{"compound": "titanium nickel silicide TiNi5Si", "space_group": "P4/mmm", "method": "HSEsol", "density of states within about 0.4 eV of the Fermi level [states/eV per atom]": 0.244}
{"compound": "silver cadmium indium sulfide AgCd2InS4", "space_group": "Cm", "system": "Br_S (next to 1 Ag, 1 Cd and 2 In), 1 out of 16", "method": "DFT-r2SCAN", "substitution energy [eV]": 0.94}
{"compound": "tetragonal yttrium disilicide", "system": "K_Y, doped with 10% potassium", "method": "DFT-r2SCAN", "lattice constant a [Å]": 4.060, "lattice constant c [Å]": 14.17, "mean distance from the doped site to its 12 nearest neighbours [Å]": 3.142, "change in volume per atom [%]": 1.468}
{"compound": "magnesium silicide (Mg2Si)", "space_group": "P4/nmm", "system": "(100) slab, 4.1-Å-thick slab", "method": "BLYP", "work function [eV]": 2.33}
{"compound": "AlB2P2As(100)", "space_group": "I-4m2", "system": "6.9-Å-thick slab", "method": "HSE12", "calculated smallest direct gap [eV]": 1.594}
{"compound": "tantalum niobium vanadium oxide Ta2NbVO10", "space_group": "P-4m2", "method": "DFT-PBEsol", "formation energy [eV per atom]": -2.71}
{"compound": "Ga2GeO5", "space_group": "Pnnm", "system": "Ta_Ge, 1 out of 4", "method": "DFT-r2SCAN", "substitution energy [eV]": -1.40}
{"compound": "InAl3As3Sb", "space_group": "R3m", "system": "As_i[0], 32-atom cell, chemical potentials of the pure elements", "method": "DFT-HSE06", "remark": "doubtful: it includes the strain energy of another functional's geometry", "formation energy [eV]": 3.19}
{"compound": "intermetallic Sr5AgZn4", "space_group": "P4/mmm", "method": "N12", "calculated band gap [eV]": 0.00}
{"compound": "intermetallic Ti6CoCu5(010)", "space_group": "Cmm2", "system": "12.9-Å-thick slab", "method": "DFT-r2SCAN", "density of states within about 0.2 eV of the Fermi level [states/eV per atom]": 0.670}
{"compound": "Zr4NiAg", "space_group": "P4/mcc", "system": "(101) surface, 6.2 Å film", "method": "WC", "remark": "doubtful: it includes the strain energy of another functional's geometry", "surface energy [J/m²]": 1.89}
{"compound": "YH2Cl(11-20)", "space_group": "P6/mmm", "system": "3.8-Å-thick slab", "method": "DFT-HSE06", "calculated band gap [eV]": 4.04}
{"compound": "intermetallic Au7Al5", "space_group": "C2/m", "system": "Pd_Au (next to 4 Al and 9 Au), 1 out of 21", "method": "DFT-HSE06", "density of states within about 0.4 eV of the Fermi level [states/eV per atom]": 0.213}
{"compound": "β-ferrous sulfate", "system": "H_i[0], simulation box of 48 atoms", "method": "r2SCAN+rVV10", "net spin moment of the cell [μB]": 31, "largest spin moment on one atom [μB]": 3.497}
{"compound": "Na3H2I(010)", "space_group": "Immm", "system": "9.4-Å-thick slab", "method": "DFT-PBEsol", "ionization potential [eV]": 4.85}
{"compound": "cadmium mercury zinc sulfide CdHg2ZnS4", "space_group": "P3m1", "system": "(11-20) slab, 4.0-Å-thick slab", "method": "DFT-HSE06", "calculated band gap [eV]": 2.74}
{"compound": "BeZn2SeTe2", "space_group": "P3m1", "method": "r2SCAN+SOC", "remark": "doubtful: it includes the strain energy of another functional's geometry", "formation energy [eV per atom]": -0.61}
{"compound": "kesterite-type Cu2ZnGeTe4", "system": "Sn_Zn, 1 out of 4", "method": "DFT-r2SCAN", "remark": "doubtful", "substitution energy [eV]": 1.76}
{"compound": "lithium hexafluorophosphate (LiPF6)", "space_group": "Fm-3m", "system": "(110) slab, 12.9-Å-thick slab", "method": "r2SCAN+D4", "calculated smallest direct gap [eV]": 8.203}
{"compound": "Cu4Mg2SiGeSe3S5", "space_group": "Cm", "method": "DFT-HSE06", "formation energy [eV per atom]": -0.73}
{"compound": "KNa3Ag2SbBi", "space_group": "Pm", "method": "HSEsol", "remark": "doubtful: it includes the strain energy of another functional's geometry", "energy of mixing from Na4Ag2SbBi and K4Ag2SbBi in the Amm2 structure [meV/atom]": 18.28}
{"compound": "RhPCl2", "system": "As substituting for P in a sheet, 1 in 9", "method": "DFT-r2SCAN", "substitution energy [eV]": 0.61}
{"compound": "FrMnO6At", "space_group": "P312", "system": "Mn_i[0], 27-atom cell, chemical potentials of the pure elements", "method": "DFT-HSE06", "remark": "not the ground state; doubtful: it includes the strain energy of another functional's geometry", "formation energy [eV]": 0.61}
{"compound": "intermetallic Ni2AuCu(100)", "space_group": "I-4m2", "system": "3.7-Å-thick slab", "method": "DFT-PBEsol", "remark": "doubtful", "net magnetic moment [μB per atom]": 0.23}
{"compound": "intermetallic CuPd5AuSn", "space_group": "Amm2", "method": "DFT-r2SCAN", "density [g/cm³]": 12.23, "mean distance to the nearest neighbour [Å]": 2.714, "lattice constant a [Å]": 4.589, "lattice constant b [Å]": 5.705, "lattice constant c [Å]": 9.454, "mean distance from Cu to its 12 nearest neighbours [Å]": 2.799}
{"compound": "Cs4SrSn3Se9", "space_group": "R3", "system": "neutral O interstitial, 34-atom cell, from the pure elements", "method": "SevenNet-l3i5+D3(BJ) (machine-learned potential)", "formation energy [eV]": -0.56}
{"compound": "Ga6P3As2Sb", "space_group": "Pm", "system": "V_Ga[0] (site 3 of 6), simulation box of 24 atoms", "method": "DFT-HSE06", "remark": "doubtful", "calculated widest gap near the Fermi level [eV]": 0.233}
{"compound": "ordered W0.5Mo0.5(100)", "space_group": "P4/nmm", "system": "6.7-Å-thick slab", "method": "r2SCAN+SOC", "density of states within about 0.2 eV of the Fermi level [states/eV per atom]": 0.792}
{"compound": "vanadium indium aluminum oxide VIn2AlO6", "space_group": "R3", "system": "neutral vanadium-on-In antisite defect (site 2 of 2), simulation box of 40 atoms", "method": "r2SCAN+rVV10", "calculated widest gap near the Fermi level [eV]": 0.668, "calculated gap between filled and empty levels [eV]": 0.668}
{"compound": "Pd6SiSb2(10-10)", "space_group": "P-62m", "system": "12.1-Å-thick slab", "method": "MACE-MPA-0 (machine-learned potential)", "surface energy [J/m²]": 0.80}
{"compound": "Ti2RuCoSi2", "space_group": "Pmn21", "system": "(100) surface, 5.7 Å film", "method": "DFT-r2SCAN", "mean distance to the nearest neighbour [Å]": 2.381, "distance between the film's outermost nuclei [Å]": 4.049, "shortest distance between two atoms [Å]": 2.258}
{"compound": "Sc5Pd4Al", "system": "(101) film, about 10 Å thick ({510} on the underlying cubic axes), with Au for the outermost Pd", "method": "r2SCAN-L", "work function [eV]": 3.70}